We ran RPBE on a neutral Y-site vacancy (V_Y) (site 1 of 2) in yttrium tantalum niobium oxide Y2TaNbO8 (C2, #5) (24 atoms per supercell) and found that its net spin magnetization integrated over the cell is 3 Bohr magnetons and its maximum spin magnetic moment on a single atom is 0.363 Bohr magnetons.
When Mn on the Ti site (Mn_Ti) in titanium tantalum oxide TiTaO4 (I41md, #109) (25% Mn-doped) is calculated with DFT-PBEsol, the net spin magnetization integrated over the cell is 6.8 Bohr magnetons and the maximum spin magnetic moment on a single atom is 4.260 Bohr magnetons.
We ran DFT-PBE on a neutral Tl vacancy in TlAlPAs (P3m1) (36-atom cell) (remark: doubtful) and found that its net spin magnetization integrated over the cell is 0.001 Bohr magnetons and its maximum spin magnetic moment on a single atom is 0.000 Bohr magnetons.
We ran DFT-r2SCAN on In on the Cd site (In_Cd) (site 2 of 5) in Cd5ZnS5Se (P3m1, #156) (on 1 of 20 sublattice sites) (remark: doubtful: the moment doesn't fit the electron count, so bands are partly filled on this k-mesh) and found that its net spin magnetization integrated over the cell is 0.778 Bohr magnetons and its maximum spin magnetic moment on a single atom is 0.097 Bohr magnetons.
When Si6CN7 (P1, #1) (near configuration) is calculated with PW91 (remark: doubtful), the net spin magnetization integrated over the cell is 2 Bohr magnetons.
When Zr on the Al site (Zr_Al) (4-fold site) in θ-Al2O3 (C2/m, #12) (on 1 of 12 sublattice sites) is calculated with DFT-PBEsol, the net spin magnetization integrated over the cell is 1 Bohr magnetons and the maximum spin magnetic moment on a single atom is 0.900 Bohr magnetons.
We ran DFT (LDA) on Ag substituting for Pb (site 1 of 2) in Pb2CdI6 (P3m1) (1 in 8) and found that its net spin magnetization integrated over the cell is 0.997 Bohr magnetons and its maximum spin magnetic moment on a single atom is 0.192 Bohr magnetons.
We ran DFT-PBEsol on In on the Mg site (In_Mg) (4-fold site) in magnesium hafnium oxide Mg2Hf3O8 (P63mc, #186) (on 1 of 4 sublattice sites) (remark: doubtful) and found that its net spin magnetization integrated over the cell is 0.123 Bohr magnetons and its maximum spin magnetic moment on a single atom is 0.040 Bohr magnetons.
We ran rSCAN on a neutral Sn-on-Al antisite in AlSnN2H (P-6m2) (30-atom cell) (remark: doubtful) and found that its net spin magnetization integrated over the cell is 0.187 Bohr magnetons and its maximum spin magnetic moment on a single atom is 0.037 Bohr magnetons.
When Pb on the Y site (Pb_Y) in yttrium indium gallium nitride YInGa2N4 (I-4, #82) (on 1 of 4 sublattice sites) is calculated with DFT-r2SCAN (remark: doubtful), the net spin magnetization integrated over the cell is 0.374 Bohr magnetons and the maximum spin magnetic moment on a single atom is 0.059 Bohr magnetons.
When neutral interstitial Si (Si_i) in GeSi15 (P3m1, #156) (48 atoms per supercell) is calculated with DFT-HSE06 (remark: doubtful), the net spin magnetization integrated over the cell is 0.500 Bohr magnetons and the maximum spin magnetic moment on a single atom is 0.091 Bohr magnetons.
When Mn on the Cr site (Mn_Cr) in copper aluminum chromium sulfide CuAlCr4S8 (I-4m2, #119) (on 1 of 8 sublattice sites) is calculated with DFT-PBE, the net spin magnetization integrated over the cell is 23 Bohr magnetons and the maximum spin magnetic moment on a single atom is 2.646 Bohr magnetons.